compound & system & theory & smallest bonded Co–Co distance [angstrom] & longest Co–Co bond length [angstrom] & Co–N(ads) bond length [angstrom] \\
\hline
bare Co(0001) & surface Co atom (bonded to 9 Co, and to N of the adsorbate; 0.2 Å above the adsorbate-free surface's top heavy atom; one of 2 alike) beside intact adsorbed SiMe2(NMe2)2, coverage 1.19 per nm² & r2SCAN+rVV10 & 2.47 & 2.55 & 2.26 \\